DFT results

| Crystal | System | Method | Remark | Result |
|---|---|---|---|---|
| α-cristobalite SiO2(101) with 4.9 single silanols per nm² | Sb atom (in C4H12N2Sb; bonded to 2 N, and to O of the surface) of the adsorbed product of the step O-H* + Sb(NMe2)3 → O-Sb(NMe2)2* + HNMe2, coverage 0.61 per nm² | PBEsol ΔSCF on r2SCAN+rVV10 geometries | not checked against measurements; the product may have lower forms; less sure, as electrons probably drifted into a level that the hole pulls down | core-level Sb 3d5/2 binding-energy shift (relative to Sb bonded to 3 N in gaseous Sb(NMe2)3) 0.93 eV |
| bare Cu(111) | Sb atom (bonded to 3 Cu of the surface) of reacted SbBr3 (split into Sb (on Cu) and 3 × Br (on Cu)), coverage 1.14 per nm² | RPBE ΔSCF on r2SCAN+rVV10 geometries | not checked against measurements; other products may be lower | XPS chemical shift of Sb 3d5/2 vs. Sb bonded to 3 Br in SbBr3(g) (adsorbate-free surface work function added) -5.34 eV |